First-principles data

| crystal | space group | method | shear modulus [GPa] | Young's modulus [GPa] |
|---|---|---|---|---|
| TiCuSiH | P4/nmm | DFT (r2SCAN) | 86 | 218 |